DFT results

TaSeS₂ (No. 62)
functional: r2SCAN
mean interband ε2 from 800 to 2500 nm: 8.3

K₂Sc₂ZrS₆ (No. 12)
functional: HSE06
calculated least direct gap: 3.08 eV
calculated band gap with spin-orbit coupling: 2.42 eV

Eu2CoAl4Ge2 (I4/mmm)
functional: r2SCAN
quadrupole coupling size (Co): 4.32 MHz
highest NQR line (Co): 0.926 MHz
field gradient Vzz (Al): 3.32 ×10²¹ V/m²
field gradient's asymmetry (Al): 0.67
quadrupole coupling size (Al): 11.8 MHz
highest NQR line (Al): 3.29 MHz

GaPSe₄ (No. 15)
functional: r²SCAN+rVV10
mean Bader basin volume (Ga): 14.3 Å³
mean Bader basin volume (P): 15.2 Å³
mean Bader basin volume (Se): 34.5 Å³

Y₂CuGa₅ (No. 107)
functional: r2SCAN
unscreened plasma energy of free electrons: 3.90 eV
least unscreened plasma energy over polarisations: 3.83 eV
lowest plasmon: 13.99 eV
plasmonic quality −ε1/ε2 at 633 nm: 0.22
sunlight absorbed by an opaque piece: 35 %
daylight through a 10 nm film: 13 %

FrSr₂IO₆ (No. 146)
functional: r2SCAN
volume: 18.2 Å³/atom

CuAm₂(SO₄)₂(TeO₃)₂ (No. 2)
functional: HSE06
calculated least direct gap: 3.43 eV

Hf₃Rh₂Al₃ (No. 189)
functional: r2SCAN
volume: 17.9 Å³/atom